Crystal  Symmetry  Case  Method  Remark  Result
HfPtSe3Te  C2/m, monoclinic  ultrathin sheet, 1L  LDA  doubtful: it includes the strain energy of another functional's geometry  ΔH_f -0.66 eV/atom
Ta4AlC3  P63/mmc  F substituting for C (site 2 of 2), 16.7% F  r²SCAN  -  average distance from the dopant site to its 6 nearest neighbors 2.665 Å; per-atom volume change ΔV/V_0 8.182 %